Simulation summary

r2SCAN+rVV10 run on CsIO3 [No. 160] (remark: with a line 85% as strong at 165 cm⁻¹) finished: phonon frequency ω of the strongest Raman-active mode with 120 < ω < 400 cm⁻¹ = 300 cm⁻¹
r2SCAN+rVV10 run on Bi2Br2Ca [No. 164] finished: electron effective mass = 0.09 m_0
r²SCAN run on K2LiNbO4 [No. 4] finished: cell volume per atom = 16 Å3/atom
RPBE against the same structure run on CoP2 [Pnnm], compare: structure finished: DFT-RPBE total energy minus that of the lower structure reported for this attempt = 34 meV per atom
r2SCAN+rVV10, from the optical spectrum run on Cl2PbZr [No. 187] finished: free-carrier plasma frequency ωp = 4.96 eV
GGA-PBEsol run on Ge5Ru3Y2 [No. 72] finished: fully quasi-harmonic average linear thermal expansivity at 300 K using the PBEsol functional = 10.1 ppm/K, fraction of the positive thermal expansion canceled by negative-Grüneisen modes at 300 K (PBEsol) = 0.0 %
HSE run on CdIn2Te4 [No. 121] finished: theoretical smallest direct gap = 1.35 eV [observed: CdIn2Te4 (I-4): smallest direct gap 1.25 eV (293 K, unpolarized, optical absorption)]
r²SCAN run on Ba3TeO6 [C2/c] finished: formation energy per atom = -2.5 eV/atom
r2SCAN+rVV10 run on IInO [No. 59] finished: electron effective mass = 0.24 m_0
phonons at Γ and the response to a field (r2SCAN+rVV10) run on TlSe-type STl finished: polar phonon effective energy ħω_eff = 17 meV
r2SCAN+rVV10 run on Lu4Nb3VO16 [P2] finished: theoretical band gap = 2.6 eV
r2SCAN+rVV10 with independent particles and HSE06's gap, at 589 nm run on Sr(N3)Cl [P21/m], gap: HSE06, wavelength: 589, thickness: 500 finished: n at 589 nm (for ħω < direct Eg) = 1.91, optical birefringence at λ = 589 nm (provided ħω is below the direct bandgap) = 0.639
the Bethe-Salpeter equation (on r2SCAN's bands) run on LiScO2 [I41/amd], gap: G0W0 finished: Eb^BSE (lowest singlet exciton) = 0.524 eV, E(first bright exciton) − E(S1) = 239 meV, energy difference ΔE between the first non-dark singlet state and the lowest singlet state = 239 meV, singlet–triplet energy gap ΔEST = 31.4 meV
PBEsol, for the best-conducting or the mean polarisation run on In2PbS4Zr2 [No. 164], wavelength: 633, thickness: 10 (remark: above a zero of ε1 at 3.95 eV that is too damped to count) finished: lowest plasmon energy for the electric field along the most conductive direction or averaged over directions = 16.76 eV
evGW0 run on BaIr2P2 [No. 152] finished: theoretical band gap = 0.3 eV
HSE run on Be4MgS5 [No. 4] finished: theoretical band gap = 4.9 eV
r²SCAN run on AlF6K2Na [No. 225] finished: volumetric mass density = 3.05 g/cm3, E_hull (compound itself excluded from the hull) = -47 meV per atom, cohesive energy per atom = 4.64 eV/atom [observed: density 2.99 g/cm³ (elpasolite, given as specific gravity)]
HSE run on PtSe [No. 127] finished: theoretical band gap = 0.5 eV
r²SCAN run on Mo5Na4Nb4O27 [No. 5] finished: theoretical smallest direct gap = 2.08 eV
r2SCAN+rVV10 run on Cs3S2Te2V [No. 42] finished: min. optical phonon freq. (Γ point) = 29 cm⁻¹, top of the phonon spectrum at Γ with the LO–TO correction applied = 513 cm⁻¹
r2SCAN+rVV10 run on AcBa2O6Sb [No. 148] finished: net spin moment = 0.0 μ_B/atom
Boltzmann equation in PET-MAD (on a structure that the potential relaxed and DFT didn't) run on BLi4N5 [No. 166], temperature: 300 finished: mean LTC at 300 K (phonon Boltzmann equation, machine-learned force field) = 3.90 W/(m·K), MLIP-BTE average κ_lat at 300 K with no isotope scattering = 3.90 W/(m·K), MLIP-BTE average phonon linewidth normalized by frequency at 300 K = 6.0 %, Λ50 at 300 K (phonon BTE, MLIP) = 7.2 nm
r2SCAN, of the electrons alone, at long wavelengths run on CuS6Sn2Tl3 [No. 173] finished: refraction index = 3.180, Δn = 0.071
GGA-PBEsol run on AlNaS4Si [No. 82] finished: largest longitudinal piezoelectric stress constant = 0.42 C/m², largest longitudinal piezoelectric strain constant d33* = 17.8 pC/N, max. g33 over all orientations = 211.4 mV m/N, maximum shear piezoelectric coefficient over all crystal orientations = 72.7 pC/N, hydrostatic piezoelectric coefficient dh = 0.0 pC/N, maximum piezoelectric coupling k² of a plate's thickness-extension mode = 5.2 %
r²SCAN run on Ca2InPt2 [No. 15] finished: flat-surface solar absorptance = 43 %, plasmonic quality factor −ε1/ε2 at 633 nm = 0.11, power reflection coefficient at 633 nm = 55 %, visible light transmission (VLT) at 10 nm film thickness = 30 %
r²SCAN run on CsO9Os3 [No. 191], wavelength: 633, thickness: 10 finished: lowest of the three principal plasma energies = 4.37 eV, width of the transparency window above the lowest plasmon = 0.37 eV, power reflection coefficient at 633 nm = 88 %, plasmonic quality factor −ε1/ε2 at 633 nm = 6.62, CIELAB lightness = 73, color coordinate a* = 46
r2SCAN+rVV10 run on AgO3Ta [No. 167] finished: volumetric mass density = 9.32 g/cm3, E_hull (compound itself excluded from the hull) = -7 meV per atom, cohesive energy per atom = 6.28 eV/atom [observed: AgO3Ta (perovskite type): density 9.244 g/cm³ (X-ray cell volume)]
r2SCAN+rVV10 run on antiperovskite BrK3O finished: net spin moment = 0.0 μ_B/atom
r2SCAN+rVV10 run on Al2PbS4 [No. 79] finished: formation energy per atom = -1.1 eV/atom
r2SCAN+rVV10 run on BMgNaO3 [No. 12] finished: volumetric mass density = 2.33 g/cm3, E_hull (compound itself excluded from the hull) = 121 meV per atom, cohesive energy per atom = 5.50 eV/atom
r2SCAN+rVV10 run on CuNa2P [No. 63], gap: own, wavelength: 589, thickness: 500 finished: theoretical absorption onset offset E_onset − Eg = 0.44 eV, theoretical Kane parameter Ep for the transition across the lowest direct bandgap = 0.56 eV, spread in the absorption edge across light polarizations = 0.45 eV, theoretical maximum solar cell efficiency for a film 500 nm thick = 19.2 %, n at 589 nm = 2.66, birefringence Δn at 589 nm = 1.942
r²SCAN run on Cd2Li5O4 [No. 13] finished: ion-clamped dielectric constant (r²SCAN) = 4.06